ScPt3Ga3 (R-3, #148), (10-11) face, 11.0 Å thick; r²SCAN; calculated band gap: 0.00 eV